DFT results

Q: What does RPBE give for Ag_6/TiN(111)-Ti (clean surface, Ti-terminated) (lowest form found, unreacted with the surface) (remark: the same calculation in r2SCAN+rVV10 missed its lab check; a larger cell may hold a lower, longer shape; the slab's magnetism may be an artefact)?
A: The per-atom energy with the bulk metal as zero is -0.50 eV, the E_b/n relative to isolated gas-phase atoms (positive = bound) is 2.52 eV, the energy required to break up into separate 4- and 2-atom clusters on the surface is 0.01 eV and the energy required to break up into separate 3- and 3-atom clusters on the surface is 0.00 eV.

Q: What does r²SCAN+rVV10 give for a cluster of 3 Rh atoms on Si(111) with each top Si atom bonded to one CH₃ (lowest form found, unreacted with the surface) (remark: this method missed its lab check; may include a change of the surface itself)?
A: The per-atom energy with the bulk metal as zero is 3.30 eV and the E_b/n relative to isolated gas-phase atoms (positive = bound) is 2.49 eV.